With PBEsol on rescaled r2SCAN geometries, we obtain for bromine hopping between interstitial positions in IrSi [Pnma, orthorhombic] (at the energy minimum Br displaces one Si atom and sits on its lattice site) (remark: not checked against measurements; the lowest interstitial has a host atom off its site, which may take a high barrier to reach; the small cell strains the interstitial, raising its energy; the small cell strains the saddle, raising its energy) a migration energy E_m along [010] excluding zero-point energy of 1.32 eV and an energy barrier for [010] diffusion with zero-point vibrational energy from r2SCAN of 1.32 eV.